Crystal; Symmetry; System; Method; Result; expt.
nickel oxide; No. 166; -; PBE+U; largest atomic spin magnetic moment 1.764 Bohr magnetons; ordered moment 1.8 μB (NaCl type, rhombohedrally distorted, for Ni)
FeZnTe2; No. 115; +3.6% biaxial strain in the (001) plane, other dimensions held; rev-vdW-DF2; "largest atomic spin magnetic moment 2.815 Bohr magnetons; E(ε) − E(0) 10.35 meV/atom; average in-plane normal stress (+ tensile, − compressive) 1.757 GPa"; -